First-principles data

PET-OMat-S (machine-learned potential) gives tetragonal Pd5Ag (P4/mmm) (remark: without LO-TO splitting) a maximum zone-center phonon frequency (no LO-TO splitting) of 201 cm⁻¹.

DFT-LDA predicts that orthorhombic YNiC2 (Amm2) has a density of electronic states g(E) within roughly 0.2 eV on either side of the Fermi level of 0.326 states/eV per atom and a Fermi velocity averaged over the Fermi surface of 3.478 10⁵ m/s.

r2SCAN meta-GGA predicts that tetragonal Au4Si (I-42m) (-3% uniaxial strain along [110]) has a calculated bandgap of 0.00 eV.

MS1 predicts that tetragonal Sc2Ag4Cu2B (I4/mmm) (on the lattice of Sc2Rh4Cu2B) has a density of electronic states g(E) within roughly 0.2 eV on either side of the Fermi level of 0.590 states/eV per atom.

SG4 predicts that Ti4TaRh3 (P4/mmm) (on the lattice of Ti4TaCu3) has a calculated bandgap of 0.00 eV.

DFT (PBEsol) predicts that orthorhombic LuMoN3 (Ama2) has a polycrystalline shear wave velocity of 2.941 km s⁻¹ and an elastic Debye temperature θD of 407.8 K.

HSE06 hybrid DFT gives rhombohedral PdCu2Sn4 (R-3m) a frequency of the lowest Γ-point optical mode (negative values denote imaginary frequencies) of 56.18 cm⁻¹.

DFT (PBEsol) predicts that rock-salt MgSe (-3% uniaxial strain along [111]) has a frequency of the lowest Γ-point optical mode (negative values denote imaginary frequencies) of 197.2 cm⁻¹, an average ε∞ of 6.636, a mean long-wavelength refractive index of 2.576 and an optical birefringence (extraordinary minus ordinary) of -0.007. When unstrained MgSe (rock salt, Fm-3m) is measured, the refractive index is 2.44 (at 589 nm). When unstrained MgSe (rock-salt, Fm-3m) is measured, the electronic permittivity is 5.95.

HSE06 hybrid DFT predicts that monoclinic Ni2VPO7 (Cm) has an enthalpy of formation of -2.08 eV atom⁻¹.

r2SCAN meta-GGA gives Al2CO (I-42d) a CBM effective mass of 0.38 m_0.

HSE06 hybrid DFT gives Zr2NbCo2 (Immm) (+3.6% biaxial strain in the (001) plane, other dimensions held) a calculated bandgap of 0.00 eV.

r2SCAN meta-GGA gives HfTiGe2O8 (Cm) an enthalpy of formation of -2.61 eV atom⁻¹.